r2SCAN+rVV10 predicts that KAuZrTe3 in P21/m has a Bader partial charge averaged over K sites of 0.79 e, a Bader partial charge averaged over Au sites of -0.37 e, a Bader partial charge averaged over Zr sites of 1.81 e and a Bader partial charge averaged over Te sites of -0.75 e. DFT (r2SCAN) gives Mg6InBi in P4/mmm a Bader partial charge averaged over Mg sites of 1.08 e, a Bader partial charge averaged over In sites of -3.84 e and a Bader partial charge averaged over Bi sites of -2.61 e. r2SCAN+rVV10 predicts that Cs2NbI4Br2 in I4/mmm has a Bader partial charge averaged over Cs sites of 0.83 e, a Bader partial charge averaged over Nb sites of 1.79 e, a Bader partial charge averaged over I sites of -0.58 e and a Bader partial charge averaged over Br sites of -0.58 e. DFT (r2SCAN) predicts that ScHf4Se8 in R-3m has a Bader partial charge averaged over Sc sites of 1.70 e, a Bader partial charge averaged over Hf sites of 1.95 e and a Bader partial charge averaged over Se sites of -1.19 e. DFT (r2SCAN) predicts that SnP3O9 in P312 has a Bader partial charge averaged over Sn sites of 2.25 e, a Bader partial charge averaged over P sites of 3.88 e and a Bader partial charge averaged over O sites of -1.54 e. DFT (r2SCAN) gives CoCr2Se4 in C2/m a Bader partial charge averaged over Co sites of 0.85 e, a Bader partial charge averaged over Cr sites of 1.24 e and a Bader partial charge averaged over Se sites of -0.83 e. DFT (r2SCAN) gives Rh4Zn3In in R-3m a Bader partial charge averaged over Rh sites of -0.53 e, a Bader partial charge averaged over Zn sites of 0.46 e and a Bader partial charge averaged over In sites of 0.73 e. r2SCAN+rVV10 gives C30H36Br2N2O4 in P-1 a Bader partial charge averaged over C sites of 0.23 e, a Bader partial charge averaged over H sites of 0.01 e, a Bader partial charge averaged over O sites of -1.20 e, a Bader partial charge averaged over N sites of -1.27 e and a Bader partial charge averaged over Br sites of 0.00 e. DFT (r2SCAN) gives Ba2Ca(BO3)2 in C2/m a Bader partial charge averaged over Ba sites of 1.61 e, a Bader partial charge averaged over Ca sites of 1.60 e, a Bader partial charge averaged over B sites of 2.39 e and a Bader partial charge averaged over O sites of -1.60 e. DFT (r2SCAN) predicts that Ag6Si2O7 in C2/m has a Bader partial charge averaged over Ag sites of 0.61 e, a Bader partial charge averaged over Si sites of 3.31 e and a Bader partial charge averaged over O sites of -1.47 e. r2SCAN+U predicts that SrBiCoRuO6 in Pc has a Bader partial charge averaged over Sr sites of 1.64 e, a Bader partial charge averaged over Bi sites of 1.93 e, a Bader partial charge averaged over Co sites of 1.45 e, a Bader partial charge averaged over Ru sites of 2.05 e and a Bader partial charge averaged over O sites of -1.18 e. DFT (r2SCAN) gives K3(B12H12)Cl in R-3m a Bader partial charge averaged over K sites of 0.89 e, a Bader partial charge averaged over B sites of 0.50 e, a Bader partial charge averaged over H sites of -0.65 e and a Bader partial charge averaged over Cl sites of -0.86 e. r2SCAN+rVV10 gives C3H9Al3NO14P3 in Cc a Bader partial charge averaged over N sites of -1.32 e, a Bader partial charge averaged over H sites of 0.20 e, a Bader partial charge averaged over Al sites of 2.61 e, a Bader partial charge averaged over C sites of 0.72 e, a Bader partial charge averaged over P sites of 3.93 e and a Bader partial charge averaged over O sites of -1.59 e. r2SCAN+rVV10 predicts that BaAs2 in Pc has a Bader partial charge averaged over Ba sites of 1.35 e and a Bader partial charge averaged over As sites of -0.67 e. r2SCAN+rVV10 predicts that CoFeSe4 in P2/m has a Bader partial charge averaged over Co sites of 0.56 e, a Bader partial charge averaged over Fe sites of 0.87 e and a Bader partial charge averaged over Se sites of -0.36 e. DFT (r2SCAN) gives BeB12C2 in R-3m a Bader partial charge averaged over Be sites of 1.71 e, a Bader partial charge averaged over B sites of 0.27 e and a Bader partial charge averaged over C sites of -2.47 e. r2SCAN+rVV10 predicts that Sr3Pb3SnS8 in R-3m has a Bader partial charge averaged over Sr sites of 1.53 e, a Bader partial charge averaged over Pb sites of 1.08 e, a Bader partial charge averaged over Sn sites of 1.70 e and a Bader partial charge averaged over S sites of -1.19 e. DFT (r2SCAN) predicts that La5ScAg4 in P4/mmm has a Bader partial charge averaged over La sites of 1.12 e, a Bader partial charge averaged over Sc sites of -0.25 e and a Bader partial charge averaged over Ag sites of -1.34 e. r2SCAN+rVV10 predicts that Na3AuCl6 in P21/c has a Bader partial charge averaged over Na sites of 0.89 e, a Bader partial charge averaged over Au sites of 0.85 e and a Bader partial charge averaged over Cl sites of -0.59 e. DFT (r2SCAN) gives Y6CSe5 in C2/m a Bader partial charge averaged over Y sites of 1.72 e, a Bader partial charge averaged over C sites of -2.52 e and a Bader partial charge averaged over Se sites of -1.56 e. DFT (r2SCAN) gives Sc12Ni5Ga in Immm a Bader partial charge averaged over Sc sites of 1.13 e, a Bader partial charge averaged over Ni sites of -2.19 e and a Bader partial charge averaged over Ga sites of -2.59 e. DFT (r2SCAN) predicts that Ca5InAl5 in P-6m2 has a Bader partial charge averaged over Ca sites of 1.28 e, a Bader partial charge averaged over In sites of -2.25 e and a Bader partial charge averaged over Al sites of -0.83 e. DFT (r2SCAN) gives AgAuNb2S4 in P-3m1 a Bader partial charge averaged over Ag sites of 0.32 e, a Bader partial charge averaged over Au sites of 0.17 e, a Bader partial charge averaged over Nb sites of 1.54 e and a Bader partial charge averaged over S sites of -0.89 e. r2SCAN+rVV10 predicts that Cu2SnTe4 in I-42m has a Bader partial charge averaged over Cu sites of 0.19 e, a Bader partial charge averaged over Sn sites of 0.72 e and a Bader partial charge averaged over Te sites of -0.28 e.